beta-Si3N4 (P6_3/m), Si-site Tc (Tc_{Si}), net spin 2 μB at charge +1 and 1 μB at charge 0 | hybrid DFT (HSE06) (remark: such barriers missed their lab check, and real ones can be far lower) | hole capture barrier Eb (classical, CCD, initial charge state q = 0): 0.53 eV | Marcus barrier for hole capture in charge state 0: 0.49 eV
baddeleyite-type HfO2, W-vacancy pair (W_{Hf}–v_{O}), on the O site with 4 Hf neighbours at a mean 2.20 Å, net spin 2 μB at charge +2 and 1 μB at charge +1, in a metastable form at charge +2 | hybrid DFT (HSE06) (remark: such barriers missed their lab check, and real ones can be far lower) | electron capture barrier Eb (classical, CCD, initial charge state q = +2): 0.61 eV | Marcus-theory energy barrier to electron capture, initial charge +2: 0.56 eV
alpha-Al2O3 (R-3c), Mg-vacancy pair (Mg_{Al}–v_{O}), net spin 0 μB at charge +1 and 1 μB at charge 0 | hybrid DFT (HSE06) (remark: from an extrapolated curve; such barriers missed their lab check, and real ones can be far lower) | electron capture barrier Eb (classical, CCD, initial charge state q = +1): 1.23 eV
monoclinic Ga2O3, S-H pair (S_{O}–H_{i}), on the O site with 3 Ga neighbours at a mean 1.91 Å, net spin 1 μB at charge +2 and 0 μB at charge +1 | HISS (remark: one charge is never the lowest (negative U); the pair isn't bound at some charges; the host also self-traps holes; such barriers missed their lab check, and real ones can be far lower) | hole capture barrier Eb (classical, CCD, initial charge state q = +1): 0.01 eV | Marcus barrier for hole capture in charge state +1: 0.01 eV
3C-SiC, Si-site Co (Co_{Si}), net spin 0 μB at charge +1 and 1 μB at charge 0 | DD-r2SCAN (remark: a lower electronic state was found; from an extrapolated curve; such barriers missed their lab check, and real ones can be far lower) | electron capture barrier Eb (classical, CCD, initial charge state q = +1): 0.77 eV
Si, N-Ni pair (N_{Si}–Ni_{i}), net spin 1 μB at charge 0 and 0 μB at charge -1 | HISS (remark: such barriers missed their lab check, and real ones can be far lower) | electron capture barrier Eb (classical, CCD, initial charge state q = 0): 0.74 eV | Marcus-theory energy barrier to electron capture, initial charge 0: 0.61 eV | Marcus barrier for hole capture in charge state -1: 0.43 eV